Task: estimate the DFT (PBEsol) result for polar orthorhombic (Pca21) ZrO2 with uncompensated vacancies on 1.56% of the O sites ((111) film at 0% biaxial strain, Zr32O63 cell) (remark: not checked against measurements).
Answer: εr^S (static, mean) 26.3, static dielectric constant normal to the film at fixed strain 26.5, one third of the trace of the optical dielectric tensor 5.79, ε11^S (static, a = long axis) 22.8, εb at fixed strain (static) 28.7 and ε33^S (static, polar axis c) 27.4

Task: estimate the HSE06 on r2SCAN geometries result for an In atom (neighbours O at 2.05, 2.11, 2.15, 2.17 and 2.20 Å; nearest metal Zn at 3.01 Å; 2.26 Å from the defect) at an O vacancy (charge +2; the missing O was bonded to 2 In, 1 Ga and 1 Zn; nearest metals In at 2.3 Å, In at 2.3 Å, Zn at 2.5 Å, Ga at 2.9 Å and Ga at 3.2 Å) in amorphous InGaZnO4 (remark: such values missed their lab check, which had only other elements; a learned potential made the glass).
Answer: nuclear quadrupole interaction constant C_Q(¹¹⁵In) 345 MHz and EFG asymmetry parameter η 0.60

Q: What does ωB97M-V/C-PCM//B3LYP-D4 with no outer waters and a literature proton hydration energy give for [Mn(NH3)2(H2O)4]²⁺ = [Mn(NH3)2(OH)(H2O)2]⁺ + H2O + H⁺ (aqueous) (remark: the same calculation in ωB97M-V/SMD missed its lab check)?
A: The acid ionization constant (pK_a) at 25 °C is 11.0.

Q: What does transition-state theory on r2SCAN+rVV10 with PBEsol's prefactor give for an isolated Cu adatom at an Mn-alloyed B-type step edge on Cu(111) (Mn in alternate edge sites) (remark: this method missed its lab check on barriers; the added element's arrangement is assumed; the prefactor is assumed, and may be tenfold off)?
A: The rate constant k(25 °C) per path for descent of the step by the exchange mechanism is 1.7e+10 s⁻¹ and the rate constant k(100 °C) per path for descent of the step by the exchange mechanism is 4.3e+10 s⁻¹.